Computed values

* amorphous In-Ga-Zn oxide (In:Ga:Zn = 4:1:1), O atom (bonded to 4 In; 3.26 Å from the defect) at an O vacancy (charge 0; the missing O was bonded to 3 In and 1 Zn; nearest metals In at 1.9 Å, In at 2.2 Å, Zn at 2.5 Å, In at 2.6 Å and Ga at 3.2 Å): LAK on r²SCAN geometries (remark: such values missed their lab check; a learned potential made the glass) ¹⁷O quadrupolar coupling constant C_Q 2.14 MHz